Calculated properties

| crystal | space group | method | avg. distance from Ti to its 8 NNs [angstrom] |
|---|---|---|---|
| ordered Hf₀.₅Ti₀.₅Te₃ | P1 | rVV10 | 2.975 |